First-principles data

When Ge3P4 in Fd-3m is calculated with DFT (PBE), the DOS within ~0.4 eV of E<sub>F</sub> is 0.483 states/eV per atom, the G<sub>VRH</sub> is 9.18 GPa, the Hill Young's modulus E<sub>H</sub> is 26.46 GPa, the elastic stiffness constant C<sub>11</sub> is 81.02 GPa, the elastic stiffness constant C<sub>12</sub> is 70.80 GPa and the elastic stiffness constant C<sub>44</sub> is 13.59 GPa.